Computed values

r²SCAN run on amorphous phase of In-Ga-Zn-O with 1:3:6 cation stoichiometry, Zn atom (bonded to 3 O; to 4 O without the defect; 2.40 Å from the defect) at an O vacancy (charge 0; the missing O was bonded to 2 Ga and 1 Zn; nearest metals Ga at 1.5 Å, Ga at 1.6 Å, Zn at 2.4 Å, Ga at 3.3 Å and Zn at 3.5 Å) (remark: not checked against measurements; a learned potential made the glass; with the core hole its sign may differ) finished: initial-state Zn 1s binding-energy shift (relative to its element's mean in the defect-free film) = 0.91 eV, initial-state Zn 1s binding-energy shift (relative to the same atom without the defect) = 1.06 eV
r²SCAN run on amorphous phase of In-Ga-Zn-O with 2:1:3 cation stoichiometry, Zn atom (bonded to 4 O; 3.26 Å from the defect) at an O vacancy (charge 0; the missing O was bonded to 2 In, 1 Ga and 1 Zn; nearest metals In at 2.3 Å, In at 2.4 Å, Zn at 2.5 Å, Ga at 3.0 Å and Zn at 3.2 Å) (remark: not checked against measurements; a learned potential made the glass; with the core hole its sign may differ) finished: initial-state Zn 1s binding-energy shift (relative to its element's mean in the defect-free film) = 0.55 eV, initial-state Zn 1s binding-energy shift (relative to the same atom without the defect) = 0.09 eV